DFT results

We ran r²SCAN on NdAlO3 (R-3c) and found that its E_f is -3.58 eV per atom. In the lab, it shows a formation enthalpy of -1794.1 kJ/mol (perovskite, 298 K).